DFT results

MnSiAs₂O₆ (P1̄), neutral vacant O site | r2SCAN+U | ΔM_tot per vacancy: 0.00 μ_B
AlNbTi₂ (I4/mmm), (001) surface | r2SCAN meta-GGA | γ_surf: 2.00 J m-2
Ni₈La₃CsGe₈ (P2/c) | r2SCAN meta-GGA | formation energy per atom: -0.57 eV atom⁻¹
IrTi₈Ga₇O₂₈ (P1) | HSE06 hybrid DFT | V/N: 12.5 Å³ per atom